Ag2O3 in Fdd2 was studied in r2SCAN meta-GGA, where its algebraically smallest principal piezoelectric strain constant under a polar-axis field equals -2.2 pC/N, its maximum thickness-shear electromechanical coupling coefficient k² equals 1.3 %, its max. clamped-film piezoelectric constant e31,f equals 0.29 C/m2 and its max. harvester FoM e31,f²/ε equals 1.1 GPa.